Q: What does rSCAN give for an isolated sheet of WSeTe (remark: doubtful)?
A: The ionization energy is 4.81 eV.

Task: estimate the DFT (PBEsol) result for an isolated sheet of indium trichloride.
Answer: ionization energy 8.14 eV